Simulation summary

With PBEsol+DMFT, we obtain for tetragonal C₂SiTi (P4̄m2) (uniaxially strained by +2% along [001]) a largest screened d-shell local moment in the paramagnetic phase of 0.000 μ_B and a max. instantaneous d moment of 1.461 μ_B.
Calculations on rhombohedral CuRh₃Y₂ (R3̄m) with PBEsol+DMFT yield a largest screened d-shell local moment in the paramagnetic phase of 0.076 μ_B, a max. instantaneous d moment of 1.210 μ_B and a mass enhancement m*/m of 1.095.
Calculations on rhombohedral CuO₂Pd (R3̄m) with PBEsol+DMFT yield a largest screened d-shell local moment in the paramagnetic phase of 0.704 μ_B, a max. instantaneous d moment of 1.126 μ_B and a mass enhancement m*/m of 2.334.
With PBEsol+DMFT, we obtain for rhombohedral Rh₃Zr (R3̄m) a largest screened d-shell local moment in the paramagnetic phase of 0.073 μ_B, a max. instantaneous d moment of 1.251 μ_B and a mass enhancement m*/m of 1.117.
With PBEsol+DMFT, we obtain for orthorhombic LaRhSi₃ (Fmm2) a largest screened d-shell local moment in the paramagnetic phase of 0.000 μ_B, a max. instantaneous d moment of 1.152 μ_B and a mass enhancement m*/m of 1.016.
Calculations on NiTe5 (P2/m) with PBEsol+DMFT yield a largest screened d-shell local moment in the paramagnetic phase of 0.081 μ_B, a max. instantaneous d moment of 1.011 μ_B and a mass enhancement m*/m of 1.087.
Calculations on tetragonal Cr₆SiZn (P4/mmm) with PBEsol+DMFT yield a largest screened d-shell local moment in the paramagnetic phase of 1.274 μ_B, a max. instantaneous d moment of 2.463 μ_B and a mass enhancement m*/m of 2.381.
Calculations on rhombohedral C₂NbV (R3̄m) with PBEsol+DMFT yield a largest screened d-shell local moment in the paramagnetic phase of 0.162 μ_B, a max. instantaneous d moment of 1.752 μ_B and a mass enhancement m*/m of 1.169.
Calculations on cubic Fe (Fm3̄m) with PBEsol+DMFT yield a largest screened d-shell local moment in the paramagnetic phase of 0.618 μ_B, a max. instantaneous d moment of 1.918 μ_B and a mass enhancement m*/m of 1.897.
Calculations on rhombohedral Ta₄Ti (R3̄m) (biaxially strained by -3.6% in the (0001) plane, cell otherwise fixed) with PBEsol+DMFT yield a largest screened d-shell local moment in the paramagnetic phase of 0.238 μ_B, a max. instantaneous d moment of 1.616 μ_B and a mass enhancement m*/m of 1.064.
With PBEsol+DMFT, we obtain for NiGeSb (R-3m) a largest screened d-shell local moment in the paramagnetic phase of 0.000 μ_B, a max. instantaneous d moment of 0.970 μ_B and a mass enhancement m*/m of 1.071.
Calculations on orthorhombic HRhS₂ (Pmn2₁) with PBEsol+DMFT yield a largest screened d-shell local moment in the paramagnetic phase of 0.000 μ_B and a max. instantaneous d moment of 1.171 μ_B.